Calculated properties

When BaAm(PO4)2 (space group C2/c) is calculated with r²SCAN, the number of electrons in occupied 5p states per Ba atom is 6.0, the barium 5p band centre (filled states only, valence band top at zero) is -10.41 eV, the number of electrons in occupied 6d states per Am atom is 1.3, the americium 6d band centre (filled states only, valence band top at zero) is -4.08 eV, the number of electrons in occupied 5f states per Am atom is 5.8 and the americium 5f band centre (filled states only, valence band top at zero) is -1.26 eV.